DFT (PBEsol) run on ScZn3InO6 (R3m), 4 GPa finished: minimum optical phonon frequency ω_min at the Γ point (imaginary modes negative) = 52.65 cm^-1, mean electronic dielectric constant ε_∞ = 4.672, directionally averaged long-wavelength refractive index = 2.161
r2SCAN meta-GGA run on ZnLaPt2Al2 (P-3m1) finished: mean density of states in a window of roughly ±0.2 eV centred on E_F = 0.394 states/eV per atom